monoclinic TiWPb2O6 in C2/m by HSE06 -> Debye temperature ΘD from the average sound velocity 265.9 K
orthorhombic Al4Ga2InP7 in Imm2 by PET-OMAD-S (machine-learned potential) -> Debye temperature ΘD from the average sound velocity 423.1 K
AuAg2Bi4 in C2/m, on the lattice of AuAg2Sn4 by PBEsol -> Debye temperature ΘD from the average sound velocity 127.8 K
cubic ZnFeMnMo in F-43m by PBEsol -> Debye temperature ΘD from the average sound velocity 464.2 K
tetragonal niobium(II) sulfide in I41md by PBEsol -> Debye temperature ΘD from the average sound velocity 526.1 K
rhombohedral Ba4Se3 in R-3m by rev-vdW-DF2 -> Debye temperature ΘD from the average sound velocity 158.7 K
LiIrS2 in P-3m1 by HISS -> Debye temperature ΘD from the average sound velocity 348.0 K
tetragonal AgGdOSe in P4/nmm by PBEsol -> Debye temperature ΘD from the average sound velocity 276.1 K
tetragonal HgCaGe in P4/nmm by PET-MAD-S 1.6 (machine-learned potential) -> Debye temperature ΘD from the average sound velocity 203.0 K
orthorhombic Cu2AlRh in Pmm2 by PBEsol -> Debye temperature ΘD from the average sound velocity 426.4 K
monoclinic ZnLi2SiS2Te2 in C2 by PBEsol -> Debye temperature ΘD from the average sound velocity 239.6 K
orthorhombic Ga3Pt5 in Pbam by PBEsol -> Debye temperature ΘD from the average sound velocity 247.5 K
AuCu4Ni2 in P-1 by PBEsol -> Debye temperature ΘD from the average sound velocity 334.1 K
tetragonal CaRb2F2I2 in I4/mmm by PBEsol -> Debye temperature ΘD from the average sound velocity 190.3 K
GdCoGe3 in Pmn21 by PET-OMat-S (machine-learned potential) -> Debye temperature ΘD from the average sound velocity 314.9 K
trigonal ordered SrCd0.5Zn0.5OS in P3m1 by rVV10 -> Debye temperature ΘD from the average sound velocity 300.5 K